[r2SCAN+rVV10] ferroelectric lithium tantalate (R3c): ρ_calc = 7.53 g/cc, energy above the lowest-energy combination of other phases = -38 meV/atom, atomization energy per atom = 6.68 eV/atom; vs experiment: density = 7.45 g/cm³ (3m, single crystal)
[r2SCAN] Nb₅C₄ (I4/m): heat of formation = -0.67 eV/atom
[r2SCAN] La₂Rh₆B (Fm3̄m): heat of formation = -0.62 eV/atom
[Boltzmann equation in r2SCAN+U] Ni₉O₁₀ (P1̄) (remark: without scattering by spins): κ_lat anisotropy (most conductive over least conductive direction) at room temperature calculated with r2SCAN+U = 1.28, lowest directional κ_L at room temperature (r²SCAN+U) = 10.48 W/m-K, directionally averaged κ_L at room temperature (BTE, r2SCAN+U) = 12.21 W/m-K
[r2SCAN] HfTiZnN (P63mc), (20-21) surface: surface formation energy = 1.82 J m-2
[r2SCAN+rVV10] SnV₄O₁₂ (C2): computed E_g (direct) = 3.11 eV
[Boltzmann equation in r2SCAN] Ge3SiO8 (P3221): off-diagonal share of the lattice thermal conductivity at room temperature from r2SCAN Boltzmann transport = 10.00 %, κ_L anisotropy (max/min) at room temperature from the r²SCAN phonon BTE = 2.40, lattice contribution to the thermal conductivity along the least conducting axis at room temperature, calculated by solving the BTE with the r²SCAN functional = 3.62 W/m-K, r2SCAN average phonon linewidth-to-frequency ratio at room temperature = 1.6 %, isotropic average of the lattice thermal conductivity tensor at room temperature (Boltzmann transport, r2SCAN meta-GGA) = 5.31 W/m-K
[r2SCAN] Os (Fm-3m): computed electronic band gap = 0.00 eV; vs experiment: Os (phase not stated): band gap = 0 eV (a metal, no gap)
[r2SCAN, for the best-conducting or the mean polarisation] SmAu2Si2 (I4/mmm): photon energy at which the imaginary part of the interband dielectric function reaches 1 (highest-conductivity polarization or polarization average) = 0.31 eV
[isotropic Eliashberg theory in PBEsol, with spin-orbit coupling] Ta2Al4C5 (R-3m): isotropic Eliashberg T_c with SOC = 3.6 K
[r2SCAN, intrinsic part, bands filled at 300 K] YRu₂Ge₂ (I4/mmm): collinear spin Hall conductivity from r2SCAN with spins parallel to the spin current = 31 ħ/e S/cm, r2SCAN SHC = 114 ħ/e S/cm
[r2SCAN] In6ReO12 (R-3): heat of formation = -1.79 eV/atom
[r2SCAN] Fe3C-type Pt₃Si: shear modulus of elasticity = 49 GPa, E = 136 GPa
[r2SCAN] MoPt₂Si₃ (Pmc2₁): bulk modulus K = 208 GPa
[r2SCAN] Pd₅GeSb (P6₃cm): heat of formation = -0.44 eV/atom
[r2SCAN] Ti₄VGe₃ (I4/mcm), (110)-oriented surface: surface formation energy = 2.05 J m-2
[r2SCAN+U] FeV3(PO4)6 (R3), (11-26) surface: surface formation energy = 0.99 J m-2
[r2SCANh] LaZrSbO6 (Pna21) (remark: without LO-TO splitting): top zone-centre optical mode = 814 1/cm
[HSE06] Mg₂InPN₄ (Pmn2₁), temperature: 300: phonon thermal conductivity in the direction of highest conductivity at room temperature from HSE06 Boltzmann transport calculations = 34.78 W/m-K, mean lattice contribution to the thermal conductivity at room temperature with all elements monoisotopic (Boltzmann equation, HSE06) = 32.21 W/m-K, fractional four-phonon scattering rate Γ_4/Γ_tot of heat-carrying phonons at room temperature from the HSE06 Boltzmann transport equation (BTE) = 2.2 %, phonon mean-free-path at a normalised accumulated thermal conductivity of 0.5 at room temperature (Peierls–Boltzmann equation, HSE06) = 366.7 nm, κ_ph(300 K) along a from HSE06 Boltzmann transport calculations = 34.78 W/m-K, bb component of the lattice thermal conductivity tensor at room temperature (BTE with HSE06 force constants) = 25.75 W/m-K
[r2SCAN] ZrFe3 (R-3m), (01-12) surface: workfunction = 3.88 eV
[Boltzmann equation in r2SCAN+U] SrZnCo(PO₄)₂ (P1̄): κ_C/(κ_P + κ_C) at room temperature (r2SCAN+U phonon BTE) = 17.36 %, mean relative phonon linewidth at room temperature (BTE, r2SCAN+U) = 3.13 %
[r2SCAN+rVV10] BiInS3 (Pnma): V/N = 23.9 Å3/atom
[r2SCAN] HoNiCu₄ (Cmmm), (100)-oriented surface, spin polarisation off: workfunction = 4.10 eV
[r2SCAN+rVV10] Pt₈Au (P3̄m1) (remark: the magnetic order is undecided): magnetic moment = 0.20 Bohr magnetons per atom